compound	symmetry	case	theory	remark	result	experimental value
Mg2Sc2MoWO8	#12	-1.5% uniaxial strain along [010]	DFT-HSE06	not the ground state	calculated smallest direct gap 2.007 eV; largest single-site spin moment (m_max) 1.726 Bohr magnetons; total energy per atom referenced to zero strain 1.837 meV atom⁻¹; applied uniaxial stress (σ > 0 for tension) -3.390 GPa	-
MgCu2SiS4	I-42m	-	DFT-HSE06	-	calculated smallest direct gap 2.999 eV; harmonic mean of the directional hole effective masses 0.659 m_e	MgCu2SiS4 (orthorhombic, Pmn21): band gap = 3.2 eV
Ba2ZnO3	#71	-	r²SCAN0	-	calculated smallest direct gap 3.069 eV	-
ordered Si0.5Ge0.5O2	#1	at 4 GPa	DD-PBE0+SOC	-	calculated smallest direct gap 8.629 eV	-
RbAgI2O6	Pm	-	DFT-HSE06	-	calculated smallest direct gap 4.077 eV	-
TlGeP	#156	on the lattice of AlGeP	DFT-HSE06	-	calculated smallest direct gap 0.800 eV	-
Al4P2AsSb	#160	+3% biaxial strain in the (0001) plane, other dimensions held	DFT-r2SCAN	-	calculated smallest direct gap 0.977 eV	-
K2CaMgAs2	#115	-	r²SCAN+rVV10	-	calculated smallest direct gap 1.775 eV	-
Cu2ZnSiS2Te2	#5	-	DFT-PBEsol	-	calculated smallest direct gap 0.732 eV	-
Sn4PbSeTe4	#160	-	mTASK	-	calculated smallest direct gap 0.857 eV	-
NaTaF6 (sodium hexafluorotantalate)	#132	-	HISS+SOC	-	calculated smallest direct gap 9.359 eV	-
Sr2Ca2Mg2P2BiSb	#8	-	DFT-HSE06	-	calculated smallest direct gap 1.423 eV	-
Pb2GeSe2Te	P3m1	on the lattice of Pb2SnSe2Te	GW (G0W0@HSE06)	-	calculated smallest direct gap 1.227 eV	-
Te2O3F2	#2	+2% biaxial strain in the (001) plane	HSE06+D3(BJ)	-	calculated smallest direct gap 4.916 eV; total energy per atom referenced to zero strain 2.401 meV atom⁻¹; direction-averaged in-plane stress σip (positive for tension) 1.257 GPa	-
Pb4HgS3Se2	#160	-	MS-B86bl	-	calculated smallest direct gap 0.807 eV	-
Cu2HgSnSTe2Se	#8	-	DFT-HSE06	doubtful	calculated smallest direct gap 0.309 eV	-
Bi6WO12	#148	+1.5% shear strain between [1-100] and [11-20]	DFT-HSE06	-	calculated smallest direct gap 3.659 eV	-
Ti2Pt2GaSb	#122	-	DFT-r2SCAN	-	calculated smallest direct gap 0.925 eV	-
ordered Sc0.5Al0.5N	#123	+1.6% biaxial strain in the (001) plane	DFT-HSE06	-	calculated smallest direct gap 1.856 eV	-
Hf2SnSSe5	#156	-	GAM	-	calculated smallest direct gap 1.172 eV	-
SrSnS2	#166	on the lattice of SrPbS2	DSH	-	calculated smallest direct gap 2.129 eV	-
Cs3H2F	#71	-0.75% biaxial strain in the (001) plane	DFT-HSE06	-	calculated smallest direct gap 3.770 eV	-
FrKI2	#166	+1.5% biaxial strain in the (0001) plane	DD-r²SCANH	-	calculated smallest direct gap 6.121 eV	-
Y2Si2Se7	C2/m	-	DFT-PBEsol	-	calculated smallest direct gap 0.956 eV	-
Al5P2As2Sb	#44	-	DFT-HSE06	-	calculated smallest direct gap 1.686 eV	-
SrZnSi2N4	#82	-	GLLB-SC	-	calculated smallest direct gap 3.307 eV	-
InAl5As4P2	#156	-	SOGGA11-X	-	calculated smallest direct gap 4.171 eV	-
Ba2GeO4 (dibarium germanate)	#139	+2% uniaxial strain along [001]	PBEsol+D3	-	calculated smallest direct gap 2.523 eV	-
SiTe (silicon monotelluride)	#36	-	vdW-DF-C09	-	calculated smallest direct gap 0.436 eV	-
Cd2HgZn3S6	#156	-2% biaxial strain in the (10-10) plane	DFT-r2SCAN	-	calculated smallest direct gap 1.293 eV	-
Hf3SnO8	#215	-	DD-RSH-CAM	-	calculated smallest direct gap 6.799 eV	-
ordered CrS1.5Se0.5	#156	at 2 GPa	HSE06+D3(BJ)	-	calculated smallest direct gap 0.893 eV	-